Computed values

## monoclinic HfO₂, P-for-O substitution, O site surrounded by 4 Hf atoms averaging 2.20 Å away, m_tot(q = +4) = 1 μB, m_tot(q = +3) = 0 μB
DFT-HSE06 results
remark: it has rearranged away from the named sites; one charge is never the lowest (negative U); such values missed their lab check
relaxation energy (charge +4, from the geometry of charge +3): 0.95 eV
Huang Rhys factor (charge +4, from the geometry of charge +3): 25
effective phonon energy (charge +4, along the +4/+3 configuration coordinate): 30 meV
relaxation energy (charge +3, from the geometry of charge +4): 0.96 eV
Huang Rhys factor (charge +3, from the geometry of charge +4): 26
effective phonon energy (charge +3, along the +4/+3 configuration coordinate): 30 meV

## Si₂N₂O [Cmc2₁], missing Si atom, net spin moment: 0 μB for charge -2, 1 μB for charge -3, metastable defect configuration for charge -2
HISS results
remark: a lower electronic state was found; such values missed their lab check
relaxation energy (charge -2, from the geometry of charge -3): 2.47 eV
relaxation energy (charge -3, from the geometry of charge -2): 4.29 eV

## α-quartz SiO2 [P3221], B on Si's site, net spin 1 μB at charge 0 and 0 μB at charge -1
DFT-HSE06 results
remark: such values missed their lab check
relaxation energy (charge 0, from the geometry of charge -1): 1.05 eV
relaxation energy (charge -1, from the geometry of charge 0): 2.60 eV

## GaN, O interstitial, total spin moment of 1 μB in the +1 charge state and 0 μB in the 0 charge state
HISS results
remark: the same atoms are lower as another defect; such values missed their lab check
relaxation energy (charge +1, from the geometry of charge 0): 1.39 eV
Huang Rhys factor (charge +1, from the geometry of charge 0): 41
effective phonon energy (charge +1, along the +1/0 configuration coordinate): 32 meV
relaxation energy (charge 0, from the geometry of charge +1): 0.96 eV
Huang Rhys factor (charge 0, from the geometry of charge +1): 25
effective phonon energy (charge 0, along the +1/0 configuration coordinate): 35 meV

## 4H-SiC [P63mc], F on C's site next to a vacancy of Si, on the hexagonal site of Si and the quasi-cubic site of C, net spin 2 μB at charge +1 and 1 μB at charge 0, in a metastable form at charge 0
DFT-HSE06 results
remark: such values missed their lab check
relaxation energy (charge +1, from the geometry of charge 0): 0.35 eV
Huang Rhys factor (charge +1, from the geometry of charge 0): 5.6
effective phonon energy (charge +1, along the +1/0 configuration coordinate): 53 meV
relaxation energy (charge 0, from the geometry of charge +1): 0.36 eV
Huang Rhys factor (charge 0, from the geometry of charge +1): 5.3
effective phonon energy (charge 0, along the +1/0 configuration coordinate): 60 meV

## Si, substitutional Zn atom next to the Ni interstitial, total spin moment of 2 μB in the 0 charge state and 1 μB in the -1 charge state
DFT-HSE06 results
remark: the spin is unsure; such values missed their lab check
relaxation energy (charge 0, from the geometry of charge -1): 0.11 eV
Huang Rhys factor (charge 0, from the geometry of charge -1): 6.4
effective phonon energy (charge 0, along the 0/-1 configuration coordinate): 16 meV
relaxation energy (charge -1, from the geometry of charge 0): 0.10 eV
Huang Rhys factor (charge -1, from the geometry of charge 0): 5.9
effective phonon energy (charge -1, along the 0/-1 configuration coordinate): 16 meV

## monoclinic ZrO₂ [P2₁/c], Cr-for-Zr substitution, total spin moment of 3 μB in the -1 charge state and 4 μB in the -2 charge state
DD-r2SCAN results
remark: such values missed their lab check
relaxation energy (charge -1, from the geometry of charge -2): 2.18 eV
relaxation energy (charge -2, from the geometry of charge -1): 1.27 eV

## beta-Si₃N₄, O-for-N substitution, 3-fold Si-coordinated N site, mean distance 1.74 Å, total magnetic moment 1 μB for q = -2 and 0 μB for q = -3, metastable configuration for q = -3
DFT-r2SCAN results
remark: it has rearranged away from the named sites; one charge is never the lowest (negative U); such values missed their lab check
relaxation energy (charge -2, from the geometry of charge -3): 1.09 eV
Huang Rhys factor (charge -2, from the geometry of charge -3): 21
effective phonon energy (charge -2, along the -2/-3 configuration coordinate): 45 meV
relaxation energy (charge -3, from the geometry of charge -2): 1.10 eV
Huang Rhys factor (charge -3, from the geometry of charge -2): 18
effective phonon energy (charge -3, along the -2/-3 configuration coordinate): 53 meV